DFT results

CaSnO₂S(100) slab (P4mm), top layer CaO, then SnOS, from the bulk band edges by hybrid DFT (HSE06) -> VBM depth below vacuum 4.63 eV
baddeleyite (ZrO₂), N substituting for O paired with Ti substituting for Zr (N_O–Ti_Zr) by DFT (r2SCAN) (remark: N_O–Ti_Zr(+7) may not be converged; N_O–Ti_Zr(+5) may not be converged) -> (7+/5+) charge transition level above the VBM -0.52 eV
Nb₃SIBr₃Cl₃ (P3m1) by r²SCAN+rVV10 -> interlayer spacing in the crystal 6.28 Å, minimum interatomic separation between neighbouring layers 3.59 Å
BiSb₂ (Cm) by hybrid DFT (HSE06) -> calculated Eg (1L) 1.50 eV
Sr(SCN)₂ (C2/c), neutral missing N atom (V_N), N-rich by DFT (r2SCAN) -> energy of formation with atoms fixed at their unrelaxed positions 3.94 eV, change in total magnetic moment 1 μ_B
alpha-AgI₃O₈, missing O atom (V_O), Wyck. 4c, x/a = 0.08, y/b = 0.25, z/c = 0.41 by r²SCAN with HSE06 band edges (remark: further charges may be stable) -> 300 K emission peak width (FWHM) for capture of a CBM electron by the +2 charge state 0.64 eV
cubic Y2O3 (Ia-3), Y vacancy by hybrid DFT (HSE06) (remark: the host may rearrange around v_Y(+2); a lower state of v_Y(+2) may be missing; another spin is within 0.1 eV) -> net spin magnetic moment ms at defect charge +2 3 μ_B
AgCuF₃ (P-1) by DFT (r2SCAN) -> distance between the nearest copper and fluorine atoms 1.89 Å, distance between the nearest silver and fluorine atoms 2.40 Å
Zr₅Sn₂C₃(10-11) slab (R-3m), top layer Sn, then Zr, Zr, C, C and Zr by DFT (r2SCAN) -> workfunction 3.76 eV
HfO₂ (P4₂/nmc), Sc substituting for Hf (Sc_Hf) by r²SCAN with HSE06 band edges -> ZPL position for electron capture by a center of charge 0 5.57 eV, reorganization energy for electron capture by the q = 0 defect 1.64 eV, average phonon energy for electron capture in charge state 0 46 meV, lower-bound estimate of the Huang–Rhys parameter S for electron trapping in charge state 0 35.8, classical electron capture barrier ΔEb (initial charge 0) 2.35 eV, Eem (radiative e⁻ capture, initial charge 0) 3.93 eV
ZB GaAs, Zn substituting for Ga paired with H in an interstitial position (Zn_Ga–Hᵢ) by DFT (r2SCAN) (remark: at or just beyond a band edge in HSE06) -> (0/2-) charge transition level above the VBM 1.22 eV
As₂SO₆ (P2₁2₁2), F substituting for O (F_O), Wyck. 4c, x/a = 0.09, y/b = 0.24, z/c = 0.87 by DD-RSH-CAM (remark: further charges may be stable) -> (+/0) charge transition level above the VBM 3.96 eV, (+/0) charge transition level below the CBM 3.49 eV, (0/-) charge transition level above the VBM 4.37 eV, (0/-) charge transition level below the CBM 3.08 eV
HfZrO₄ (Cmmm), W substituting for Zr (W_Zr) by hybrid DFT (HSE06) -> (2+/+) charge transition level above the VBM 2.86 eV, (2+/+) charge transition level below the CBM 2.45 eV, (+/0) charge transition level above the VBM 3.45 eV, (+/0) charge transition level below the CBM 1.86 eV, (0/-) charge transition level above the VBM 3.99 eV, (0/-) charge transition level below the CBM 1.32 eV
In2MoO6 (P42/mnm), Mo vacancy by hybrid DFT (HSE06) (remark: further charges may be stable) -> (4+/3+) charge transition level above the VBM 0.22 eV, (4+/3+) charge transition level below the CBM 2.10 eV, (3+/+) charge transition level above the VBM 1.05 eV, (3+/+) charge transition level below the CBM 1.27 eV, (+/0) charge transition level above the VBM 1.57 eV, (+/0) charge transition level below the CBM 0.74 eV
LaPd4In2 (I4/mmm), (101) surface, ending in half a plane of La over In by DFT (r2SCAN) -> workfunction 3.47 eV
RbGaCr₂O₈ (C2/m), missing Rb atom (V_Rb) by r²SCAN with HSE06 band edges -> N_unpaired (q = +2) 1, N_unpaired (q = +1) 0.00, N_unpaired (q = 0) 1, N_unpaired (q = -1) 0.00